{"compound": "AgGaS2", "space_group": "P3m1", "system": "+3% uniaxial strain along [11-20]", "method": "DFT-LDA", "remark": "doubtful", "hole mass (harmonic mean over directions) [m_e]": 0.538}
{"compound": "tetragonal CsKCa2Bi2", "space_group": "P4mm, tetragonal", "method": "MVS", "remark": "doubtful", "hole mass (harmonic mean over directions) [m_e]": 2.581}
{"compound": "Si2C3", "space_group": "C2/m", "system": "+2% uniaxial strain along [100]", "method": "GGA-PBEsol", "hole mass (harmonic mean over directions) [m_e]": 0.428, "energy relative to the unstrained cell [meV/atom]": 4.715, "uniaxial stress, positive in tension [GPa]": 7.570}
{"compound": "tetragonal Ba2Sc2O5", "space_group": "P4/mmm, tetragonal", "method": "HLE16", "remark": "doubtful", "hole mass (harmonic mean over directions) [m_e]": 1.560}
{"compound": "orthorhombic FeSn2TaO8", "space_group": "Immm, orthorhombic", "method": "GGA-PBEsol", "remark": "not the ground state; doubtful", "hole mass (harmonic mean over directions) [m_e]": 2.214}
{"compound": "rhombohedral Al2B2P3Sb", "space_group": "R3m, rhombohedral", "method": "r2SCAN meta-GGA", "hole mass (harmonic mean over directions) [m_e]": 0.294}
{"compound": "orthorhombic Al5P2AsSb2", "space_group": "Imm2, orthorhombic", "system": "P = 6 GPa", "method": "r2SCAN meta-GGA", "hole mass (harmonic mean over directions) [m_e]": 0.279}
{"compound": "NaScAg2Cl6", "space_group": "R3", "method": "r2SCAN meta-GGA", "remark": "doubtful: two programs disagree under PBEsol", "hole mass (harmonic mean over directions) [m_e]": 3.024}
{"compound": "triclinic C12H10Cl2ZnN2O4", "space_group": "P-1, triclinic", "method": "r2SCAN+D3(BJ)", "remark": "doubtful", "hole mass (harmonic mean over directions) [m_e]": 1.528}
{"compound": "tetragonal Ti2RuNiBi2", "space_group": "I-42d, tetragonal", "method": "vdW-DF3-opt1", "hole mass (harmonic mean over directions) [m_e]": 0.714}
{"compound": "CdZnSe2", "space_group": "P3m1", "method": "r2SCAN meta-GGA", "hole mass (harmonic mean over directions) [m_e]": 0.325}
{"compound": "C2H3As", "space_group": "Cmc21", "method": "r2SCAN+rVV10", "hole mass (harmonic mean over directions) [m_e]": 1.601}
{"compound": "cubic Mg6TiO8", "space_group": "Fm-3m, cubic", "system": "-1% strain applied along the [001] axis", "method": "LAK", "hole mass (harmonic mean over directions) [m_e]": 2.013}
{"compound": "rhombohedral CaMgPH", "space_group": "R-3m, rhombohedral", "method": "r2SCAN meta-GGA", "hole mass (harmonic mean over directions) [m_e]": 0.427}
{"compound": "15R-silicon carbide", "system": "-0.8% strain applied along the [1-100] axis", "method": "GFN1-xTB (tight binding)", "hole mass (harmonic mean over directions) [m_e]": 1.064, "energy relative to the unstrained cell [meV/atom]": 0.798, "uniaxial stress, positive in tension [GPa]": -2.830, "expt.": "unstrained SiC (4H, P63mc): hole mass = 1 m_e (density-of-states)"}
{"compound": "monoclinic C7H5P", "space_group": "Pc, monoclinic", "system": "at the lattice parameters of C7H5As", "method": "DFT-LDA", "remark": "doubtful", "hole mass (harmonic mean over directions) [m_e]": 3.874}
{"compound": "trigonal PbSb2O6 (lead metaantimonate)", "space_group": "P-31m, trigonal", "method": "GGA-PBEsol", "hole mass (harmonic mean over directions) [m_e]": 0.672}
{"compound": "C18H12N4", "space_group": "P-1", "system": "-1.5% biaxial strain in the (001) plane", "method": "rVV10", "remark": "doubtful", "hole mass (harmonic mean over directions) [m_e]": 0.694}
{"compound": "Ga4Te2SeS", "space_group": "R3m", "method": "DFT-LDA", "hole mass (harmonic mean over directions) [m_e]": 0.149}
{"compound": "Ag2AsOF5", "space_group": "Imm2", "method": "WC", "remark": "doubtful", "hole mass (harmonic mean over directions) [m_e]": 8.997}
{"compound": "tetragonal B2SbAs", "space_group": "P-4m2, tetragonal", "method": "r2SCAN meta-GGA", "hole mass (harmonic mean over directions) [m_e]": 0.222, "shear modulus (Hill average) [GPa]": 108.0, "Young's modulus (Hill average) [GPa]": 249.2, "elastic constant C11 [GPa]": 274.2, "elastic constant C12 [GPa]": 21.23}
{"compound": "rhombohedral HfSn3S7Se", "space_group": "R3m, rhombohedral", "system": "-1.6% (0001) biaxial strain", "method": "SCAN", "hole mass (harmonic mean over directions) [m_e]": 0.874}
{"compound": "orthorhombic AgS2TaO7", "space_group": "Cmcm, orthorhombic", "method": "r2SCAN+D3(BJ)", "hole mass (harmonic mean over directions) [m_e]": 3.731}
{"compound": "orthorhombic MgV2S4", "space_group": "Pnnm, orthorhombic", "system": "at the lattice parameters of MgNb2S4", "method": "r2SCAN meta-GGA", "remark": "doubtful: the gap is so narrow that the bands may be inverted", "hole mass (harmonic mean over directions) [m_e]": 0.993}